Calculated properties

When the (31-2) surface of HfTi4N4 (space group C2/m) is calculated with r2SCAN, the work function is 2.76 eV.

We ran G₀W₀@PBEsol on FeNi<sub>5</sub> (space group Cmmm) (start: PBEsol) and found that its lifetime of electrons at 2 eV by G0W0 from PBEsol is 3.4 fs, its inelastic mean free path of electrons at 2 eV by G0W0 from PBEsol is 3.3 nm, its lifetime of holes at 2 eV by G0W0 from PBEsol is 1.9 fs, its inelastic mean free path of holes at 2 eV by G0W0 from PBEsol is 0.4 nm, its inelastic mean free path of electrons at 5 eV by G0W0 from PBEsol is 1.7 nm and its ratio of majority to minority electrons' paths at 2 eV by G0W0 from PBEsol is 7.8.

When SmAuAs<sub>2</sub> (space group Pnma) is calculated with r2SCAN, the energy of formation is -0.87 eV/atom.

When Ca<sub>5</sub>Bi<sub>6</sub>O<sub>8</sub>Cl<sub>12</sub> (space group Immm) is calculated with HSE06, the energy of formation is -1.90 eV/atom.